Computed values

rhombohedral Ag3NO3S (R3c, no. 161); HSE; highest zone-centre vibration of the computed cell 1073 cm⁻¹
tetragonal mercury(II) sulfide (P4_2/mnm, no. 136); GGA-PBEsol; highest zone-centre vibration of the computed cell 294.9 cm⁻¹